DFT results

With DFT-r2SCAN, we obtain for LaPdCrO6 (P-31c) a magnetic moment per atom of 0.1 μB per atom.
With DFT-r2SCAN, we obtain for Ga6Mg2Y (#191) a ρλ along the worst axis of 13.8 ×10⁻¹⁶ Ω m².
With DFT-r2SCAN, we obtain for Zr2Pt9In (P4/mmm) a volume-specific absorption cross-section σ_abs/V of a small sphere in H₂O (400–700 nm) of 8.3 μm²/μm³ and a volume-specific absorption cross-section σ_abs/V of a small sphere in H₂O (700–1350 nm) of 2.3 μm²/μm³.
Calculations on Ca3Bi2 (R-3c) with r2SCAN+rVV10 yield an electron effective mass m* of 0.18 m_0.
Calculations on H2Pa2S2Se (#166) with r2SCAN+rVV10 yield an unsigned on-site spin magnetic moment (Pa, w/ SOC) of 0.64 μB and a total spin moment M_spin with spin–orbit coupling (SOC) of 1.89 μB per formula unit.
With DFT-r2SCAN, we obtain for CaIrSn2 (#63) a R at λ = 450 nm of 45 %, a R at λ = 550 nm of 47 %, a R at λ = 633 nm of 45 % and a R at λ = 650 nm of 45 %.
With DFT-r2SCAN, we obtain for Ba2Ga4In3Sn (#115) a Ba 5d projected DOS at the Fermi level (states/eV per Ba atom) of 0.19, an In 5s projected DOS at the Fermi level (states/eV per In atom) of 0.029, an In 5p projected DOS at the Fermi level (states/eV per In atom) of 0.21, a Ga 4s projected DOS at the Fermi level (states/eV per Ga atom) of 0.055, a Ga 4p projected DOS at the Fermi level (states/eV per Ga atom) of 0.26 and a Sn 5s projected DOS at the Fermi level (states/eV per Sn atom) of 0.086.
Calculations on Ta5TiW6 (#71) with DFT-r2SCAN yield a mean Bader charge on titanium atoms of 1.26 e, a mean Bader charge on tantalum atoms of 0.65 e and a mean Bader charge on tungsten atoms of -0.75 e.
With r2SCAN+U+rVV10, we obtain for ordered Cs1.5Rb0.5CoBr4 (#164) an electron effective mass m* of 34.00 m_0.
With DFT-r2SCAN, we obtain for Ca2LaS3 (#71) a ΔH_f of -2.4 eV per atom.
Calculations on BiAlS (C2/m) with DFT-HSE06 yield a theoretical energy gap including spin-orbit interaction of 0.00 eV.
With DFT-r2SCAN, we obtain for In2LaMg3 (#71) an occupation n_5d per La atom of 2.5, an occupied La 5d band centre relative to E_F of -1.95 eV, an occupation n_4f per La atom of 0.1, an occupied La 4f band centre relative to E_F of -1.26 eV, an occupation n_5s per In atom of 1.4 and an occupied In 5s band centre relative to E_F of -5.95 eV.